First-principles data

r2SCAN+rVV10 predicts that cubic TiC(100)/orthorhombic Mg2SiO4(100) has a shortest interfacial contact distance of 2.16 angstrom and an interfacial dipole of 1.18 eV. DFT-r2SCAN predicts that amorphous Zn0.7Y0.3O0.7N0.3 on 4H-SiC (remark: a learned potential made the glass) has a density of the dielectric of 5.123 g cm⁻³ and an insulator ε∞ of 4.729. DFT-r2SCAN gives a 1L-MoTe2 channel with an a-Al0.6Ta0.4O1.63N0.18 dielectric (remark: a learned potential made the glass; this method failed its lab check) a density of the dielectric of 5.256 g cm⁻³ and an insulator ε∞ of 3.451. r2SCAN with HSE06 band edges gives the Zr2Si/β-Ga2O3(100) metal-semiconductor junction (remark: this method failed its lab check) a Schottky barrier height for electrons of 0.06 eV and a Schottky barrier height for holes of 4.13 eV. r2SCAN+rVV10 gives rhombohedral Al2O3(01-12)/TiO2(100) (P42/mnm) a W_sep of 1.61 J/m2, a shortest interfacial contact distance of 1.82 angstrom and an interfacial dipole of -0.79 eV. a dielectric-dependent hybrid + SOC predicts that the PbZr0.5Sn0.5O3–LaScO3 heterointerface, (001) orientation, at the in-plane lattice constant of PbZr0.5Sn0.5O3 has a valence band discontinuity ΔEv (positive if higher in the first layer) of 0.694 eV, a calculated energy gap of the first layer of 3.577 eV and a calculated energy gap of the second layer of 6.103 eV. r2SCAN+rVV10 with HSE06 band edges predicts that the 1L-TiS3/W(100) interface (remark: the sheet didn't stay whole; this method failed a lab check: a barrier's change between two contacts, against spectra) has a Schottky barrier height for electrons of 0.061 eV and a Schottky barrier height for holes of 1.054 eV. dielectric-dependent PBE0 gives a 4H-SiC channel with an a-CaSnO3 dielectric (remark: a learned potential made the glass) a calculated insulator band gap of 4.168 eV. r2SCAN+rVV10 gives Ag(111) on a SrO-ended SrTiO3(001) (cubic perovskite structure) substrate (remark: this method failed a lab check: a work of adhesion's change between two substrates) a W_sep of 0.67 J/m2, a work of adhesion (limited to the metal's work of cohesion) of 0.67 J/m2 and a contact angle of 117 degrees. HSE06 + SOC gives the In0.5Al0.5Sb–InAs0.5625Sb0.4375 heterointerface, (110) orientation, at the in-plane lattice constant of In0.5Al0.5Sb (remark: a layer has next to no gap) a conduction band discontinuity ΔEc (positive if higher in the second layer) of -1.127 eV, a valence band discontinuity ΔEv (positive if higher in the first layer) of 0.032 eV, a calculated energy gap of the first layer of 0.999 eV and a calculated energy gap of the second layer of -0.097 eV. r2SCAN+rVV10 gives orthorhombic Y3TaO7(010)/cubic Cu3TaS4(100) a shortest interfacial contact distance of 1.96 angstrom. r2SCAN+rVV10 gives tetragonal Ba2Nb5O9(001)/orthorhombic V2B3(010) a W_sep of 4.57 J/m2, a shortest interfacial contact distance of 1.98 angstrom and a contact potential of -0.88 eV. a dielectric-dependent hybrid + SOC gives the YLuO3–KTaO3 heterointerface, (001) orientation, at the in-plane lattice constant of KTaO3 a valence band discontinuity ΔEv (positive if higher in the first layer) of 0.386 eV, a calculated energy gap of the first layer of 6.344 eV and a calculated energy gap of the second layer of 3.775 eV. r2SCAN+rVV10 predicts that TiO2(100) (P42/mnm)/rutile RuO2(100) (remark: this method missed its lab check) has a bulk static εr of the film material along the surface normal of 311 and an optical dielectric constant of the film's bulk crystal along the film normal of 6.61. r2SCAN+rVV10 with HSE06 band edges predicts that the monoclinic As2Se3(010)/tetragonal BiOI(001) heterojunction has a valence band discontinuity ΔEv (positive if higher in the film) of 1.22 eV. r2SCAN+rVV10 with HSE06 band edges gives the monoclinic HfZrO4(102) [ferroelectric hafnia (210)]/orthorhombic SiSe2(100) heterojunction a valence band discontinuity ΔEv (positive if higher in the film) of -1.06 eV and a conduction band discontinuity ΔEc (positive if higher in the film) of 2.00 eV. r2SCAN+rVV10 predicts that tetragonal ZrSiS(001)/cubic ScPdSb(110) has a shortest interfacial contact distance of 2.49 angstrom and an interfacial dipole of 0.68 eV. r2SCAN+rVV10 predicts that P21/m MoTe2(001) on I4/mmm WSi2(101) has a W_sep of 0.64 J/m2, a shortest interfacial contact distance of 2.57 angstrom and a contact potential of -0.45 eV. r2SCAN+rVV10 with HSE06 band edges gives the tetragonal ZnSnP2(110)/tetragonal CuAlSe2(110) heterojunction (remark: not checked against measurements) a valence band discontinuity ΔEv (positive if higher in the film) of 0.35 eV and a conduction band discontinuity ΔEc (positive if higher in the film) of -0.24 eV. DFT-r2SCAN gives the Nb5Si3/AlSb(110) metal-semiconductor junction an areal energy density of the interface of 1.31 J/m2. r2SCAN with HSE06 band edges predicts that FeAl on InAlAs2(110) (remark: this method failed a lab check: a barrier's change between two contacts on one III–V crystal; this method failed a lab check: a barrier's change between two nitrides or other such compounds on Si or Ge) has a Schottky barrier height for electrons of 0.31 eV and a Schottky barrier height for holes of 1.05 eV. r2SCAN+rVV10 predicts that Pd(111) on a Ga2O3(100) (β-gallia structure) substrate (remark: this method failed a lab check: a work of adhesion's change between two substrates) has a W_sep of 0.99 J/m2, a work of adhesion (limited to the metal's work of cohesion) of 0.99 J/m2 and a contact angle of 118 degrees. DFT-r2SCAN predicts that crystalline MoZrN2 on amorphous Al2O3 with 4.5 O/nm² between them (remark: a learned potential made the glass) has a work function Φ of the detached electrode of 5.134 eV. r2SCAN with HSE06 band edges predicts that the Nb6C5/InAlAs2(110) metal-semiconductor junction (remark: this method failed its lab check) has a Schottky barrier height for electrons of 0.56 eV and a Schottky barrier height for holes of 0.80 eV. r2SCAN+rVV10 predicts that bcc Ta(110)/cubic Gd2O3(110) (remark: this method failed a lab check: work of separation) has a W_sep of 1.77 J/m2. r2SCAN+rVV10 predicts that Fe(110) on a MoO2(100) (tugarinovite structure) substrate has a W_sep of 2.49 J/m2, a work of adhesion (limited to the metal's work of cohesion) of 2.49 J/m2, a contact angle of 97 degrees and a film–substrate separation of 1.58 angstrom. r2SCAN+rVV10 with HSE06 band edges predicts that P63/mmc Ti3Al(10-10) on P4/nmm LaCuOSe(100) (remark: this method failed a lab check: a barrier's change between two metals on one substrate) has a Schottky barrier height for electrons of 1.10 eV and a Schottky barrier height for holes of 1.53 eV. r2SCAN+rVV10 predicts that Cu3Au(111) on a Ti-ended TiB2(0001) (aluminium diboride structure) substrate has a W_sep of 4.15 J/m2, a work of adhesion (limited to the metal's work of cohesion) of 3.26 J/m2, a contact angle of 0 degrees and a film–substrate separation of 2.10 angstrom. r2SCAN with HSE06 band edges gives the Zr5Si3/Si(110) metal-semiconductor junction, with segregated H (remark: this method failed its lab check) a Schottky barrier height for electrons of 0.34 eV and a Schottky barrier height for holes of 0.78 eV. a dielectric-dependent hybrid + SOC predicts that the β-Al1.25In0.25Ga0.5O3–β-Ga2O3 heterointerface, (010) orientation, at the in-plane lattice constant of β-Al1.25In0.25Ga0.5O3 has a conduction band discontinuity ΔEc (positive if higher in the second layer) of -0.747 eV, a calculated energy gap of the first layer of 6.031 eV and a calculated energy gap of the second layer of 5.152 eV. r2SCAN with HSE06 band edges predicts that the Ni2Si/Si(100) metal-semiconductor junction, with segregated Al (remark: this method failed its lab check) has a Schottky barrier height for electrons of 0.58 eV and a Schottky barrier height for holes of 0.54 eV. r2SCAN+rVV10 predicts that orthorhombic LaInO3(001)/rhombohedral CuAlO2(01-12) has a W_sep of 1.69 J/m2, a shortest interfacial contact distance of 1.84 angstrom and an interfacial dipole of -1.21 eV.